crystal & space group & case & theory & remark & result \\
\hline
substitutional nitrogen impurity (N_O) in an amorphous oxide of In and Ga in the atomic ratio 1:5 & - & at an O site originally bonded to Ga at 1.84 Å, Ga at 1.90 Å, Ga at 1.98 Å & r2SCAN meta-GGA & a learned potential made the glass; not checked against measurements, and a related check on crystals missed; one site in one model; includes a lasting rearrangement of the glass & energy of reaction of ½N$_2$ with the oxygen vacancy of charge +2 to give a filled site of charge -1 (Fermi level at the bottom of the conduction band, negative if energetically favourable) 0.55 eV \\
an O dangling bond (backed by one Si) near the interface of SiO2 on Si0.75Ge0.25(110) strained to Si & - & 5.7 Å into the amorphous SiO2 from interface 1, total charge 0, reaction: O-H → bare O + H on a nearby anion & RPBE + transition-state theory with a kT/h prefactor & one path at one site in one model; not checked against measurements & log10 of the ZPE-corrected forward rate constant in s⁻¹ at 125 °C -15.8; log10 of the ZPE-corrected forward rate constant in s⁻¹ at 400 °C -3.8 \\
initially adsorbate-free p(2×2) asymmetric-dimer Si(100) slab with Cl added at an areal density of 10.2 nm⁻² & - & one impact of a neutral 25 eV H atom, incident along the normal, aimed at a point 0.1 Å from the highest Si atom, on a line that passes 1.85 Å from Cl 1.0 Å above the top and 0.10 Å from Si at the top, slab at 0 K, depths below the host's highest atom, negative above it & r2SCAN molecular dynamics & the pseudopotentials make the closest collision's repulsion too low; one trajectory, not a mean & projectile nearest-neighbour distance after 5.5 fs 1.10 Å; projectile nearest-neighbour distance after 6.6 fs 1.78 Å; projectile nearest-neighbour distance after 7.5 fs 2.07 Å; projectile nearest-neighbour distance after 8.5 fs 2.48 Å; projectile nearest-neighbour distance after 9.5 fs 2.96 Å \\
m-O$_2$Zr & - & fluorine–yttrium complex (FO–YZr), charge +1, spin 1/2, on the O site with 3 Zr at a mean 2.09 Å, about C1 symmetry, nucleus: Zr with 7 O at 2.05 to 2.28 Å, 2.18 Å from the atom with the most spin & r2SCAN on HSE06 geometries & the isotropic part lacks core polarization; in a test radical the isotropic part was over 25% off the all-electron value & anisotropic component (A∥ − A$_{iso}$)/2 of the ⁹¹Zr hyperfine tensor 0.53 MHz \\
reaction CHC* + O* → C2* + OH* on the Ir(100) surface & - & - & harmonic transition-state theory on RPBE//rev-vdW-DF2 & - & common logarithm of the rate constant of the forward reaction in s⁻¹ per site, at 200 °C and unit coverages 0.6; common logarithm of the rate constant of the forward reaction in s⁻¹ per site, at 300 °C and unit coverages 2.8; common logarithm of the rate constant of the forward reaction in s⁻¹ per site, at 400 °C and unit coverages 4.3; log10 k$_b$ (s⁻¹ per site, unit coverages) at 300 °C 9.3 \\
ordered Hf$_{0.5}$Zr$_{0.5}$O$_2$ & #7 & scandium–tantalum complex (ScHf–TaHf), polar orthorhombic phase, Hf and Zr in alternate (001) planes, charge +1, spin 1/2, about C1 symmetry, nucleus: Zr with 7 O at 2.02 to 2.27 Å, 2.27 Å from the atom with the most spin & HSE06 hybrid DFT & - & quadrupole interaction constant eQV_zz/h for zirconium-91 -35.6 MHz; asymmetry parameter η 0.28; ∫(ρ↑ − ρ↓) dV over the atom's Voronoi cell -0.009 electrons; site-projected net spin of s character (PAW sphere) -0.002 electrons; d-orbital spin population in the atom's PAW sphere -0.007 electrons \\
Ni$_2$Si & #62 & palladium-on-silicon substitution (PdSi), rich limits set by the pure elements or spontaneous vacancies, ignoring other compounds & r2SCAN meta-GGA & not checked against measurements & heat of solution of bulk palladium at the Ni-rich limit 0.36 eV; heat of solution of bulk palladium at the Si-rich limit 1.94 eV \\
a-InGaZnO (In:Ga:Zn = 3:2:1) & - & O atom (bonded to 3 In; 3.87 Å from the defect) at interstitial H (charge -1; as H on metal; nearest metals Zn at 1.7 Å, Zn at 1.8 Å, Ga at 3.1 Å, Zn at 3.1 Å and Ga at 3.2 Å) & LAK on r2SCAN geometries & such values missed their lab check; a learned potential made the glass; usually not the lowest form at this charge & nuclear quadrupole coupling constant C_Q of ¹⁷O 5.27 MHz \\
IrO$_2$ & #136 & carbon in an interstitial position (C$_{\mathrm{i}}$), most stable site, C taken from diamond & PBEsol on rescaled r2SCAN geometries & not checked against measurements & E$_{sol}$ (no ZPE) 3.80 eV \\
nitrided SiO$_2$ layer on the basal faces of 4H-SiC & - & O vacancy with added H (charge -1; 1.6 Å into the amorphous SiO2 from the interface at the Si face (0001) of 4H-SiC; nearest its centre are Si at 0.6 Å, O at 1.5 Å and O at 1.5 Å) in a stack & PBEsol on HSE06 geometries & atoms' shifts narrowly missed their lab check; one small model of the interface; a lower structure may be missing & defect-induced initial-state O 1s core-level shift for one atom 4.7 Å from the defect center -0.20 eV; defect-induced initial-state Si 2p core-level shift for one atom 4.7 Å from the defect center -0.22 eV; defect-induced initial-state O 1s core-level shift for one atom 4.9 Å from the defect center -0.23 eV; defect-induced initial-state C 1s core-level shift for one atom 4.9 Å from the defect center -0.72 eV; defect-induced initial-state O 1s core-level shift for one atom 5.2 Å from the defect center -0.29 eV \\
InP & - & beryllium–phosphorus complex (BeIn–PIn), in its lowest form at each charge & HSE06 hybrid DFT & - & lowest principal elastic dipole moment at charge +1 and E$_F$ = E$_v$ (positive sign: defect expands the lattice) -17.5 eV; median eigenvalue of P$_{ij}$ for q = +1 and E$_F$ = E$_v$ (positive = lattice expansion) -17.2 eV; largest principal value of the elastic dipole tensor in charge state +1 with the Fermi level at the VBM (positive for lattice expansion) -16.0 eV \\
the reaction CH3CH2I* → CH2CH2I* + H* on Mo(110) precovered with 1.8 CH2CHCHCH2 per nm² & - & 1.12 nm² cell & r2SCAN+rVV10//rev-vdW-DF2 & not checked against measurements; an adsorbed state may be short-lived; the layer has a lower arrangement that the search missed & reaction energy at infinite separation of the adsorbed species -0.70 eV \\
amorphous In-Zn oxide (In:Zn = 1:5) & - & Zn atom (bonded to 4 O; 3.51 Å from the defect) at an O vacancy (charge +2; the missing O was bonded to 4 Zn; nearest metals Zn at 1.9 Å, Zn at 2.2 Å, Zn at 2.5 Å, Zn at 2.5 Å and Zn at 3.3 Å) & HSE06 on r2SCAN geometries & such values missed their lab check; a learned potential made the glass & ⁶⁷Zn quadrupole coupling C_Q (eQV_zz/h) 17.1 MHz \\
clean NiSi(010) surface (indexed in Pnma with b as the shortest axis) & - & C atom (bonded to 2 H, N and C; one of 4 alike) of intact adsorbed Hf(NEtMe)4, coverage 0.44 per nm² & PBEsol ΔSCF on r2SCAN+rVV10 geometries & not checked against measurements; the thin slab distorts; the surface is metastable, as it has a lower form; the hole is probably overscreened in this small cell; a charge-transfer final state, so the main line may lie higher & core-level C 1s binding-energy shift (relative to C bonded to 2 H, N and C in gaseous Hf(NEtMe)4, after adding the adsorbate-free surface's work function) 0.28 eV \\
reaction Al(Me-amd)I2* → Al(Me-amd)I* + I* on Al-terminated NiAl(100) & - & Me-amd: N,N'-dimethylacetamidinate & rev-vdW-DF2 & this method puts whole depositions too far uphill; a bond is so stretched that an adsorbate may be little more than its pieces & reaction energy at infinite separation of the adsorbed species -0.28 eV \\
O_i in a-InGaZnO$_4$ & - & at a site where it rests at charge 0 as a peroxide ion, with O bonded to In at 2.22 Å, and O bonded to Ga at 1.92 Å, Ga at 2.08 Å, In at 2.39 Å & HSE06 (relaxed in HSE06) & a learned potential made the glass; not checked against measurements, and a related check on crystals missed; one site in one model; a lower form exists; includes a lasting rearrangement of the glass & (−/2−) double acceptor level below the conduction band 1.35 eV; (0/2−) transition level above the valence band 1.51 eV; (−/2−) double acceptor level above the valence band 1.38 eV \\